DFT results

Calculations on B20 MnSi (space group P2_13, #198) with LAK yield a DOS within ~0.2 eV of EF of 0.263 states/eV per atom, a spin polarization near the Fermi level of -44.36 % and a highest spin moment of any atom of 2.365 μB. In experiments on it, the ordered moment is 0.4 μB (B20, for Mn, approximate, low-temperature helical phase).
With DFT-PBEsol, we obtain for HfVO4 (space group P21/c) (-1.6% uniaxial strain along [010]) a magnetic moment per atom of 0.17 μ_B/atom.
With HSE06@PBE, we obtain for alpha-cristobalite GeO2 a computed Eg of 5.30 eV. Experiment gives GeO2 (rutile, P42/mnm) an optical gap of 5.35 eV (direct-allowed transition).
Calculations on Ga2 In1 O6 Sc1 (space group P-3m1, #164) with SevenNet-l3i5 (machine-learned potential) yield an atomic volume of 11.6 Å^3/atom.
With DFT-PBEsol, we obtain for I1 Mn1 Ni1 P1 (space group P3m1, #156) a DOS within ~0.2 eV of EF of 0.534 states/eV per atom, an average band velocity magnitude at EF of 3.017 10⁵ m/s, a spin polarization near the Fermi level of 53.16 % and a highest spin moment of any atom of 3.275 μB.
With MACE-MPA-0+D3(BJ) (machine-learned potential), we obtain for GaAlS3 (space group R32) an atomic volume of 17.6 Å^3/atom.
With rigid-ion Morse (force field), we obtain for Mg5Zn2O7 (space group C2/m) an atomic volume of 9.4 Å^3/atom.
Calculations on Mo1 N2 Ti1 (space group R-3m, #166) with DFT-PBEsol yield a DOS within ~0.2 eV of EF of 0.533 states/eV per atom and an average band velocity magnitude at EF of 5.405 10⁵ m/s.